crystal	symmetry	system	functional	remark	result
cassiterite (SnO2)	-	substitutional Ni impurity at the Sn site (NiSn), M_tot = 0 μ_B at q = 0, M_tot = 1 μ_B at q = -1, metastable state at q = -1	HISS + one-dimensional multiphonon theory with HSE06 coupling	a lower electronic state was found; other routes probably dominate; depends on where the coupling is taken; such values missed their lab check badly, and real capture can be far faster	hole trapping cross-section at 300 K, direct multiphonon mechanism, trap charge -1 before capture 7.8e-20 cm²
Hf in place of one N atom in the top plane of the N-terminated ε-TaN(10-11) surface	-	Hf relaxes off the site	rev-vdW-DF2	this method missed its lab check on pure metals	substitution energy of Hf for N, Hf from solid Hf, N returned to gaseous NH3 minus 3/2 H2 2.92 eV
Si substituting for Sc at the coincidence interface of Al3Sc(111) with Si-terminated 3C-SiC(111)	-	one solute atom per 1.16 nm², matched at 4:13 surface cells, rotated by 13.9°, SiC strained by 4.1% and 4.1%	PBEsol	the same calculation in r2SCAN missed its lab check; an idealized interface, with no sites tried inside the SiC; the conductor would break within itself first	Rice-Wang change in work of separation per solute atom, solute on the Al3Sc fracture surface (negative if embrittling) 0.70 eV
P42/nmc Hf0.5Zr0.5O2 containing 6.25 cation% La, 6.25 cation% Y and compensating vacancies on 3.12% of O sites	-	no applied stress, one SQS realization with cell contents Hf14Zr14La2Y2O62	r²SCAN	not checked against measurements; the tetragonal cell is distorted, and is tetragonal only on average	ε∞ (mean) 4.79
α-PbO2-type TiO2 with 2 Sc for Ti and 1 Mo for Ti in 16 formula units	-	lowest arrangement found, stress-free, space group P1	r2SCAN+rVV10	not checked against measurements; the α-PbO2-type cell's phonons weren't tested	average length of the bonds to scandium 2.087 angstrom; effective coordination number (ECN) of scandium 5.9; average length of the bonds to titanium 1.936 angstrom; effective coordination number (ECN) of titanium 5.4; average length of the bonds to molybdenum 1.864 angstrom; effective coordination number (ECN) of molybdenum 5
β-Si3N4(0001) precovered with 6.0 F nm⁻² and 6.0 NH nm⁻², with a further 5.3 HF nm⁻² adsorbed	-	reaction HF(g) → HF(surface, split or whole), surface unit cell of 1.50 nm²	HSE06//r2SCAN+rVV10	not checked against measurements; a rebuilt layer, which a real surface needn't reach	mean energy change of the reaction on going from 4.0 nm⁻² to this coverage -1.07 eV
amorphous 3:2:1 indium-gallium-zinc oxide	-	O atom (bonded to 3 In, 1 Ga and 1 Zn; 2.83 Å from the defect) at an O vacancy (charge +2; the missing O was bonded to 1 In, 1 Ga and 1 Zn; nearest metals In at 2.2 Å, Ga at 2.5 Å, Zn at 2.7 Å, Zn at 2.7 Å and In at 3.5 Å)	r²SCAN	not checked against measurements; a learned potential made the glass; without the cell's charged background, about 0.2 eV higher per unit of positive charge; with the core hole its sign may differ	O 1s binding energy shift in the initial-state approximation, relative to the O mean in the pristine film 0.79 eV; initial-state oxygen 1s core-electron binding energy minus that of the same atom without the defect 0.29 eV
wurtzite GaN	-	pair made of a substitutional Li impurity at the Ga site and a substitutional Mn impurity at the Ga site (LiGa–MnGa), charge -2, spin 2, about Cs symmetry, nucleus: Ga with 4 N at 1.92 to 1.96 Å, 3.2 Å from the atom with the most spin, mean of 2 alike	PBEsol on HSE06 geometries	the isotropic part lacks core polarization	gallium-69 contact hyperfine constant 14.9 MHz; anisotropic part (A∥ − a_iso)/2 of the ⁶⁹Ga hyperfine interaction 0.84 MHz
CH2CCHCCH on Ir(100)	-	-	RPBE//rev-vdW-DF2	the same calculation in rev-vdW-DF2 missed its lab check on binding energies	adsorption Gibbs free energy ΔG_ads(T, p) at T = 200 °C and p = 10 Pa, harmonic approximation -2.63 eV; adsorption Gibbs free energy ΔG_ads(T, p) at T = 300 °C and p = 10 Pa, harmonic approximation -2.29 eV; adsorption Gibbs free energy ΔG_ads(T, p) at T = 400 °C and p = 10 Pa, harmonic approximation -1.96 eV
As vacancy with added F near the Al2O3/Ga-terminated GaAs(001) interface	-	GaAs side, 1.7 Å from interface 1, i.e. the upper (001) face of GaAs with cation termination meeting Al2O3	HSE06	one site in one model; its depth differs with its charge	integrated spin density in charge state 0 0.00 μB; length of the shortest bond formed by the F atom, with Ga, charge state 0 1.914 angstrom; net atomic charge on the F atom from IAO population analysis, charge state 0 -0.48 e
diamond cubic Si	-	pair made of substitutional Se and the Cl interstitial (Se(Si)–Cl(i)), charge 0, spin 1/2, about Cs symmetry, nucleus: Si with 4 Si at 2.35 to 2.36 Å, 4.65 Å from the atom with the most spin, mean of 2 alike	DD-PBE0 on HSE06 geometries	probably depends on the cell's size; sensitive to the k-mesh; the isotropic part lacks core polarization	isotropic ²⁹Si hyperfine parameter A_iso -22.4 MHz; ²⁹Si dipolar hyperfine coupling T (A∥ = a_iso + 2T) -0.16 MHz
θ-Al2O3	C2/m	interstitial H, net spin 0 μB at charge +1 and 1 μB at charge 0	HISS	one charge is never the lowest (negative U); this method missed its lab check	E(0/+) - E_VBM 6.21 eV; donor ionization energy (0/+) 1.63 eV